Calculated properties

Task: estimate the r2SCAN result for CsEuS2O8 (space group P-3, no. 147).
Answer: electrons per atom (filled shells, S 3p) 1.2, band centre from the valence band top (filled shells, S 3p) -6.05 eV, electrons per atom (filled shells, O 2p) 4.9 and band centre from the valence band top (filled shells, O 2p) -2.71 eV

Q: What does r2SCAN give for InFeCu2S4 (space group I-42m, no. 121)?
A: The electrons per atom (filled shells, In 5p) is 1.6, the electrons per atom (filled shells, S 3p) is 4.9 and the band centre from the valence band top (filled shells, S 3p) is -3.88 eV.